DFT results

Compound  Method  Result
CNH2 on Mo/N-terminated β-Mo2N(001)  rev-vdW-DF2  net adsorbate charge (Bader partitioning of the electron density) -0.87 e; work function change upon adsorption at one adsorbate per 1.08 nm² -0.44 eV; wavenumber of the stiffest harmonic adsorbate mode 3410 cm⁻¹
adsorbed Mo(CO)3 on Si-terminated Mo5Si3(110)  rev-vdW-DF2  closest Mo(ads)–Si(surf) contact 2.50 Å; shortest Mo(adsorbate)–Mo(surface) bond length 3.03 Å; closest C(ads)–Mo(surf) contact 2.08 Å; maximum Mo–C bond distance in the adsorbate 2.43 Å; maximum C–O bond distance in the adsorbate 1.24 Å; length of the Mo–O bond in the adsorbed state 2.28 Å